| crystal | symmetry | theory | shear modulus [GPa] | E-modulus [GPa] |
|---|---|---|---|---|
| NiGaSn | Cmce, orthorhombic | r2SCAN | 54 | 139 |
| Tl7HgRu8O28 | R-3m, rhombohedral | r2SCAN | 80 | 209 |
| Ba11Bi4Te5 | Cc, monoclinic | r2SCAN+rVV10 | 17 | 42 |
| Co4Sc3GaCr4O16 | P2 | r2SCAN | 74 | 197 |
| ordered Ga0.75Al0.25N | Pm, monoclinic | r2SCAN | 118 | 296 |
| LiLaYTaO6 | Pc, monoclinic | r2SCAN | 56 | 144 |
| Ba3Lu3H2O6F | C2, monoclinic | r2SCAN | 54 | 137 |
| CrTiO5 | Cc, monoclinic | r2SCAN | 34 | 80 |
| FrMgSb | Pnma, orthorhombic | r2SCAN | 7 | 17 |
| RbHf7N8 | R-3m | r2SCAN | 128 | 318 |
| Lu7Pt16Cu7BeZn | Imm2, orthorhombic | r2SCAN | 65 | 173 |
| KNi16Be12HgSe4 | P4/mmm, tetragonal | r2SCAN | 41 | 102 |
| KSr2Hf2TiON5 | P4/nmm | r2SCAN | 43 | 114 |
| Cs7SbTe2 | P2/m | r2SCAN+rVV10 | 5 | 12 |
| TiMnOs2 | Fm-3m, cubic | r2SCAN | 130 | 332 |
| Ta3AuC2 | P-3m1 | r2SCAN | 126 | 324 |
| SrMg2Al2N4 | P4/m | r2SCAN | 83 | 206 |
| Li2Ba3Cu2MgGe2SiS12 | P1, triclinic | r2SCAN | 25 | 63 |
| La16CoTe15 | Im-3m | r2SCAN+rVV10 | 28 | 71 |
| beryllium silicon nitride | Pna21, orthorhombic | r2SCAN | 174 | 417 |
| CaZr35 | P-6m2, hexagonal | r2SCAN | 42 | 108 |
| BaSc6Se9 | P-62m, hexagonal | r2SCAN | 25 | 63 |
| NiB48As8 | Cm, monoclinic | r2SCAN | 175 | 403 |
| Li2NiCoO4 | P-1, triclinic | r2SCAN+U | 87 | 217 |